First-principles data

Formula, Method, Remark, "Log10 of an upper bound on the rate constant in s⁻¹ (300 °C, in 100 Pa of N2)"
gas-phase reaction SiH3I → SiH2I + H, a collision-limit estimate on PBE0-D3(BJ) with Lindemann falloff, not checked against measurements, -18.3
gas-phase reaction CHCCHCHCCH → CHCCHCHCC + H, a collision-limit estimate on r2SCAN-D4//PBE0-D3(BJ) with Lindemann falloff, not checked against measurements, -29.1
gas-phase reaction CH3CH(CH3)NCCH2 → CH3CHCH3 + CH2CN, a collision-limit estimate on ωB97M-V//PBE0-D3(BJ) with Lindemann falloff, not checked against measurements, -1.2
gas-phase reaction CH3NCHC(CH2)OH → CH2C(OH)CHN + CH3, a collision-limit estimate on CCSD(T)//PBE0-D3(BJ) with Lindemann falloff, not checked against measurements, -11.1